First-principles data

DFT-r2SCAN gives orthorhombic SrAg10Ga2 in Fmmm, No. 69 a colour CIELAB (L*) of 91, a colour CIELAB (a*) of 0.00, a colour CIELAB (b*) of 5 and a colour CIELAB (C*) of 5.